We ran r²SCAN+rVV10 on the band of the O-H stretch of weakly hydrogen-bonded OH bonded to Si (2 modes per cell) at the reacting site before the step O-SiMe3* + [AlMe2(OiPr)]2 → O-Al2Me3(OiPr)2* + SiMe4 (earlier: SiMe3(NMe2) binds at O-H and loses NMe2 as HNMe2) on hydroxylated α-cristobalite SiO₂(101) (single silanols, 4.9 OH/nm²) (A_cell = 1.6 nm²) (remark: not checked against measurements) and found that its out-of-plane IR intensity per cell is 4.1 km/mol.